{"formula": "CF3COOH adsorbed on bare Si(100), with buckled dimers (p(2×2))", "case": "coverage 0.85 per nm², reacted: split into C2O2F3 (on Si) and H (on Si), 1 O-H bond opened", "xc": "HSE06-D3//r2SCAN+rVV10", "remark": "the same calculation in r2SCAN+rVV10 missed its lab check; other products may be lower", "reactive adsorption energy from the gas (negative if exothermic) [eV]": -2.64}
{"formula": "benzaldehyde adsorbed on dried amorphous SiO2, with strained, exposed Si and 1.4 free OH per nm²", "case": "coverage 0.69 per nm², reacted: its O on 1 Si, 1 of its C on 1 O, inserted into a surface bond, and in the surface 1 Si-O bond opened", "xc": "rev-vdW-DF2//r2SCAN+rVV10", "remark": "the same calculation in r2SCAN+rVV10 missed its lab check; one small patch, and a learned potential made the glass; the surface is metastable, as it has a lower form; other products may be lower", "reactive adsorption energy from the gas (negative if exothermic) [eV]": -1.78}
{"formula": "HF on aminated monoclinic HfO2(001) bearing 3.8 nm⁻² bridging NH2 and 3.8 nm⁻² bridging OH", "case": "coverage 0.95 per nm², reacted: split into F (on Hf) and H (on N), 1 F-H bond opened", "xc": "RPBE-D3//r2SCAN+rVV10", "remark": "not checked against measurements; the surface is metastable, as it has a lower form; other products may be lower", "reactive adsorption energy from the gas (negative if exothermic) [eV]": -1.79}